Simulation summary

low-density a-InGaZnO4 (ρ = 5.24 g/cm³), H atom (neighbours Ga at 1.70 Å (which has 3 O), Ga at 1.78 Å (3 O); nearest O at 2.74 and 2.77 Å) at an O vacancy holding one H (charge +1; as H on metal; the missing O was bonded to 2 Ga and 2 Zn; nearest metals Ga at 1.8 Å, Ga at 1.9 Å, Zn at 2.6 Å, Zn at 3.3 Å and Zn at 3.6 Å) by r2SCAN (remark: such values missed their lab check, which had only other elements; a learned potential made the glass) → ²H quadrupole coupling constant C_Q 0.074 MHz, η_Q 0.16